{"formula": "ZrCo2Si2", "sg": "I4/mmm, No. 139", "case": "substitutional Sr impurity at the Zr site (SrZr), 1 in every 5 substituted", "xc": "DFT-r2SCAN", "substitution energy E_sub [eV]": 2.31}
{"formula": "Y3AlC", "sg": "Pm-3m", "case": "Hg substituting for Al, 1 in 8", "xc": "DFT (LDA)", "remark": "doubtful: it includes the strain energy of another functional's geometry", "substitution energy E_sub [eV]": -0.06}
{"formula": "Zr5CoPb3", "sg": "P63/mcm", "case": "Cu substituting for Co, 1 in 4", "xc": "DFT-HSE06", "substitution energy E_sub [eV]": -0.35}
{"formula": "Zn2RbBO3Br2", "sg": "R32, No. 155", "case": "substitutional Hg impurity at the Zn site (HgZn), 1 in every 8 substituted", "xc": "r²SCAN+D3(BJ)-ATM", "substitution energy E_sub [eV]": 2.75}
{"formula": "L12 SnNi3", "sg": "Pm-3m, No. 221", "case": "substitutional Y impurity at the Sn site (YSn), 1 in every 8 substituted", "xc": "PET-OMAD-S (machine-learned potential)", "substitution energy E_sub [eV]": 0.16}
{"formula": "CuCoTi2", "sg": "Fm-3m, No. 225", "case": "substitutional Zn impurity at the Cu site (ZnCu), 1 in every 8 substituted", "xc": "DFT-r2SCAN", "substitution energy E_sub [eV]": -0.07}
{"formula": "Mg3HgZn4Te8", "sg": "P3m1", "case": "In substituting for Zn (site 1 of 4), 1 in 12", "xc": "optPBE-vdW", "remark": "doubtful: it includes the strain energy of another functional's geometry", "substitution energy E_sub [eV]": 0.77}
{"formula": "Al2PBi", "sg": "I-42d, No. 122", "case": "substitutional O impurity at the P site (OP), 1 in every 8 substituted", "xc": "DFT-HSE06", "remark": "doubtful: it includes the strain energy of another functional's geometry", "substitution energy E_sub [eV]": -0.74}
{"formula": "Ni3La4Sb8", "sg": "Fmm2, No. 42", "case": "substitutional Ga impurity at the Sb site (GaSb) (site 3 of 3), 1 in every 16 substituted", "xc": "r²SCAN+SOC", "remark": "doubtful: it includes the strain energy of another functional's geometry", "substitution energy E_sub [eV]": 0.73}
{"formula": "HfSi2", "sg": "C2/c", "case": "Pd substituting for Si (next to 4 Hf and 4 Si), 1 in 20", "xc": "PET-OMat-S (machine-learned potential)", "substitution energy E_sub [eV]": -0.29}
{"formula": "Ag", "case": "substitutional Ge (GeAg), 1 in every 27 substituted", "xc": "BLYP", "remark": "doubtful: it includes the strain energy of another functional's geometry", "substitution energy E_sub [eV]": 0.51}
{"formula": "TiSi3C4", "sg": "Amm2, No. 38", "case": "substitutional vanadium impurity at the Ti site, 1 in every 6 substituted", "xc": "r²SCAN+D3(BJ)-ATM", "substitution energy E_sub [eV]": 0.96}
{"formula": "ZnPdLa2As2O2", "sg": "P-4m2, No. 115", "case": "substitutional Sn impurity at the As site (SnAs), 1 in every 8 substituted", "xc": "optB88-vdW", "remark": "doubtful: it includes the strain energy of another functional's geometry", "substitution energy E_sub [eV]": 0.58}
{"formula": "TaTe4", "sg": "C2/c, No. 15", "case": "substitutional Ni impurity at the Ta site (NiTa), 1 in every 6 substituted", "xc": "DFT-HSE06", "remark": "doubtful: it includes the strain energy of another functional's geometry", "substitution energy E_sub [eV]": 1.96}
{"formula": "SnPb3S4", "sg": "Cmmm, No. 65", "case": "substitutional In impurity at the Pb site (InPb) (site 2 of 2), 1 in every 12 substituted", "xc": "DFT-PBEsol", "substitution energy E_sub [eV]": 0.44}
{"formula": "CdCu2GeSe3Te", "sg": "Cm, No. 8", "case": "substitutional P impurity at the Te site (PTe), 1 in every 4 substituted", "xc": "DFT-HSE06", "remark": "doubtful: it includes the strain energy of another functional's geometry", "substitution energy E_sub [eV]": 1.20}